DFT results

crystal	case	method	remark	average bond length for the stretching mode [angstrom]	Cartesian interatomic force constant along the bond [eV/Å²]	fraction of the band's vibrational character from the assigned motion [%]
hydroxylated (101) face of α-cristobalite SiO2 with 4.9 OH nm⁻² present as single silanols	band of the Ru-C stretch of CH2 bonded to C and Ru (mixed with the skeletal bend at C bonded to three C and Ru; 2 modes per cell) at the reacting site after the step O-H* + Ru(EtCp)(dmpd) → O-Ru(dmpd)* + EtCpH (dmpd = 2,4-dimethylpentadienyl), 1.6 nm² cell	r2SCAN+rVV10	the product may have lower forms	2.100	7.6	44